amorphous SiO2 with 4.1 OH per nm², reaction O-H* + MoCl5 → O-MoCl4* + HCl at a full inhibitor layer of phenylphosphonic acid (bound by PhPO3H2 + OH* → PC6H6O3* + H2O; 3.4 per nm²), 1.45 nm² cell, gas at 10 Pa by transition-state theory on r²SCAN+rVV10 (remark: not checked against measurements; from a constrained structure, not a true saddle; one patch of a glass that a learned potential made; the slab has a lower form; with estimated vibrations) => log10 of the pre-exponential factor for the reaction from the adsorbed state in s⁻¹ at 400 °C 12.2, log k (base 10, k in s⁻¹) for the surface reaction from the adsorbed state at 400 °C -18.6